Simulation summary

| crystal | symmetry | case | functional | DOS near E_F (about ±0.4 eV) [states/eV per atom] |
|---|---|---|---|---|
| Al5In3P6Sb2 | Cm | Va_Al⁰ (site 5 of 5), 48-atom supercell | HSE06 | 0.173 |
| NbCrN | P4/nmm | Sn substituting for Cr, 1 in 8 | PBEsol | 0.469 |